Computed values

* Ta2Ca3O3S4 (P63): SevenNet-l3i5 (machine-learned potential) single-crystal elastic constant C44 19.58 GPa, Poisson's ratio (Hill) 0.335, polycrystalline P-wave velocity 4.064 km s⁻¹, isotropic aggregate VS 2.026 km s⁻¹, Debye characteristic temperature from elastic data 254.1 K